| Crystal | Case | Functional | Remark | Thermodynamic energy threshold E_thr at 0 K [eV] |
|---|---|---|---|---|
| gas-phase ion-pair formation e⁻ + InBr3(thf) → InBr2(thf)⁺ + Br⁻ + e⁻ | thf: tetrahydrofuran | ωB97M-V//ωB97X-D3(BJ) | not checked against measurements | 6.74 |
| the gas-phase dissociative ionization e⁻ + MnO3Cl → MnO2Cl + O⁺ + 2 e⁻ | - | B2GP-PLYP-D3(BJ)//ωB97X-D3(BJ) | not checked against measurements; the double hybrid and the other functionals disagree; a ground state's spin is unsure; spin-contaminated | 20.19 |
| the gas-phase dissociative electron attachment e⁻ + CoF2(OH) → CoF(OH) + F⁻ | - | CCSD(T)//ωB97X-D3(BJ) | not checked against measurements | 0.00 |
| the gas-phase dissociative electron attachment e⁻ + (CF3)2CHOH → CF3CHOH⁻ (rearranged) + CF3 | parent molecule: hexafluoroisopropanol | r²SCAN-D4//ωB97X-D3(BJ) | not checked against measurements | 1.19 |